hexagonal ZrPd2Sb (P63/mmc) was studied in HSE03, where its N(E) within ~0.2 eV of E_F equals 0.498 states/eV per atom.